Mg3Pd3Sn in Cmmm by r2SCAN -> volume-specific absorption cross-section σ_abs/V of a small sphere in H₂O (400–700 nm) 31 μm²/μm³, volume-specific absorption cross-section σ_abs/V of a small sphere in H₂O (700–1350 nm) 4.0 μm²/μm³
TiAu4 in I4/m by r2SCAN -> resistivity–mean free path product along the worst axis 47.6 ×10⁻¹⁶ Ω m²